2H-WTe2 in No. 194, W_Te⁰ center, biaxially strained by +2.4% in the (0001) plane, cell of 24 atoms by rev-vdW-DF2 → mean radial displacement of the defect's first coordination shell (positive outward) -0.293 Å, largest atomic shift in the host crystal 0.303 Å
HfGeO4 in No. 88, V_Hf⁰ center, 24-atom supercell by PBE → mean radial displacement of the defect's first coordination shell (positive outward) 0.208 Å, largest atomic shift in the host crystal 0.458 Å
(010)-oriented CdZnSb3I surface in No. 9, 5.0 Å slab by LDA → electron affinity 3.69 eV
ZnS, thin (10-10)-oriented layer, approx. thickness 13 Å, Se instead of the outermost S by HSE06@PBE → electron affinity 3.53 eV
NaNO2 in Imm2, (100) surface, 8.9 Å film by r²SCAN → mean NN distance 1.544 Å, z_max − z_min of the slab's atomic positions 7.039 Å, minimum atomic pair distance r_min 1.264 Å
RhCo2 in No. 164 by PET-OMat-S (machine-learned potential) → formation energy 0.07 eV/atom
Fe in Fm-3m, (111) surface, 15.7 Å film by PBEsol (remark: doubtful) → calculated bandgap 0.00 eV; vs measured: bulk Fe (phase not stated): band gap 0 eV (a metal, no gap)
wurtzite SiGe in P63mc, (10-10) surface, 16.9 Å film, hydrogen-capped by PBEsol → nucleus-to-nucleus film thickness excluding hydrogen atoms 14.61 Å, d_min (non-H atoms only) 2.391 Å
(001)-oriented Ni2AuSn surface in No. 63, 4.3 Å slab by vdW-DF-cx → electronic DOS in a window of about ±0.2 eV centered on the Fermi energy 0.729 states/eV per atom
Pt5SSe5Te4 in Cm, Sb substituting for Pt (next to 2 Se and 4 Te), 10% Sb by PBE+D3(BJ) → cell parameter a 33.64 Å, lattice parameter b 3.882 Å, cell length c 5.047 Å, mean distance between the dopant and its 6 nearest neighbours 2.876 Å, per-atom volume change ΔV/V_0 3.015 %
(100)-oriented ordered In0.75Ga0.25Te0.5Se0.5 surface in No. 5, 4.1 Å slab by HSE06 (remark: doubtful: the cells may differ in a second way, such as a distortion that only some of them made, so their differences needn't come from the stated change) → calculated bandgap 2.08 eV
ullmannite NiSbS, Pb_Sb center, Pb doping level: 12.5% by PBEsol → electronic DOS in a window of about ±0.4 eV centered on the Fermi energy 0.458 states/eV per atom